Simulation summary

According to r2SCAN, for one domain at 0 K, lithium calcium orthosilicate (Li₂CaSiO₄) [Pmc2₁, orthorhombic] has an abs(d33) of 4.9 pC/N.
According to r2SCAN+rVV10, for one domain at 0 K, lithium aluminum ditelluride (LiAlTe₂) [I-42d, tetragonal] has an abs(d33) of 0.0 pC/N.
At the r2SCAN+rVV10, for one domain at 0 K level, Ga₂S₆SiSn [P1, triclinic] shows an abs(d33) of 3.4 pC/N.
According to r2SCAN, for one domain at 0 K, DyGaO3 [P63cm] has an abs(d33) of 0.6 pC/N.
At the r2SCAN, for one domain at 0 K level, sodium triniobate (NaNb₃O₈) [Cm, monoclinic] shows an abs(d33) of 36.0 pC/N.
According to r2SCAN+rVV10, for one domain at 0 K, BaHISe [P6₃mc, hexagonal] has an abs(d33) of 6.4 pC/N.
At the r2SCAN, for one domain at 0 K level, Zn2ScSbO6 [R3] shows an abs(d33) of 1.4 pC/N.
At the r2SCAN, for one domain at 0 K level, NaLi2BrCl2 [Cmc21] shows an abs(d33) of 39.9 pC/N.
At the a symmetry test for piezoelectricity level, sodium aluminum tetrafluoride (NaAlF₄) [Cmcm, orthorhombic] shows an abs(d33) of 0.0 pC/N, a maximum piezoelectric coupling k² of a plate's thickness-extension mode of 0.0 %, a maximum d33 over all orientations of 0.0 pC/N, a highest effective piezoelectric constant e33 along any direction of 0.00 C m⁻², a maximum longitudinal piezoelectric voltage coefficient of 0 mV m/N and a hydrostatic piezoelectric strain constant of 0.0 pC/N.
According to PBEsol, for one domain at 0 K, BiBrCl₅Li₃ [P1, triclinic] has an abs(d33) of 3.8 pC/N.
According to r2SCAN, for one domain at 0 K, wurtzite MgSe [P63mc] has an abs(d33) of 10.0 pC/N.
According to r2SCAN, for one domain at 0 K, AgF₆Na₂Tl [R3, rhombohedral] has an abs(d33) of 7.3 pC/N.
According to r2SCAN, for one domain at 0 K, GeO₄SrZn [I-4, tetragonal] has an abs(d33) of 0.0 pC/N.
At the r2SCAN, for one domain at 0 K level, Ca₂H₅Ir [I4mm, tetragonal] shows an abs(d33) of 2.4 pC/N.
According to r2SCAN+rVV10, for one domain at 0 K, HgRb₆Se₄ [P6₃mc, hexagonal] has an abs(d33) of 42.5 pC/N.
According to r2SCAN, for one domain at 0 K, β-lithium orthophosphate has an abs(d33) of 6.1 pC/N.